DFT results

DFT (r2SCAN) run on SiO₂ on strained Si₀.₇₅Ge₀.₂₅(001), lattice-matched in-plane to Si, Si dangling bond (backed by two Si and one Ge, a centre of the Pb family) near the interface, distance from interface 1 into the Si₀.₇₅Ge₀.₂₅: 0.9 Å (remark: one site in one model; one charge is only metastable; the same calculation in HSE06 failed its lab check on Si and SiC) finished: +1/0 CTL relative to the Si₀.₇₅Ge₀.₂₅ VBM = -0.28 eV